DFT results

perovskite-phase CaTiO3 with Na occupying 1 of the Ca sites and Ta occupying 1 of the Ti sites in 8 formula units, P1, one SQS, σ_ij = 0, pseudocubic frame with a ≤ b ≤ c / r2SCAN+rVV10 (remark: not checked against measurements; the perovskite cell's tilts and polarity may come from its cation order) / ⟨B–X–B⟩ angle (B = octahedral cation, X = bridging anion): 154.1 degrees / max. cell-angle deviation from 90°: 1.0 degrees
Ruddlesden-Popper Ba5Sn4O13, stress-free, space group I4/mmm, the ideal Ruddlesden-Popper cell's axes a ≤ b / DFT-PBEsol (remark: not checked against measurements; its symmetry isn't settled) / ⟨B–X–B⟩ angle (B = octahedral cation, X = bridging anion): 179.3 degrees
RP-structured Ba5Zr4O13, stress-free, space group Ccce, the ideal Ruddlesden-Popper cell's axes a ≤ b / r2SCAN+rVV10 (remark: not checked against measurements; its symmetry isn't settled) / ⟨B–X–B⟩ angle (B = octahedral cation, X = bridging anion): 179.2 degrees